Calculated properties

[GGA-PBEsol] rock-salt MgO Σ3 (55-1)/(117)[1-10] asymmetric tilt grain boundary (remark: not checked against measurements): work of separation = 1.84 J m-2